First-principles data

face-centered cubic Al (100) on a monoclinic Ni5Ge3 (001) substrate by r2SCAN+rVV10 → work of separation 3.22 J/m², shortest distance across 2.33 Å, contact potential -0.473 eV
Pm-3m Ni3Si(110) on P63/mmc MnSb(10-10), fit 2 by r2SCAN+rVV10 → work of separation 2.88 J/m², shortest distance across 2.40 Å, contact potential -0.461 eV